Simulation summary

an isolated W adatom on Cu(111) with 25% Cr in the top layer was studied in RPBE (remark: the same calculation in r2SCAN+rVV10 missed its lab check on metal adatoms; functionals disagree on its spin; the added element's arrangement is assumed), where its adsorption energy referenced to the isolated gas-phase atom (negative if bound) equals -4.129 eV.

Within r2SCAN+rVV10, a lone Ag ad-atom on Mo(100) (remark: this method missed its lab check on metal adatoms; the slab's magnetism may be an artefact) is found to have an adsorption energy referenced to the isolated gas-phase atom (negative if bound) of -3.299 eV.

a single Al adatom on Ir(111) under 3% of biaxial tension was studied in DFT (PBEsol) (remark: the same calculation in r2SCAN+rVV10 missed its lab check on metal adatoms), where its adsorption energy referenced to the isolated gas-phase atom (negative if bound) equals -5.041 eV.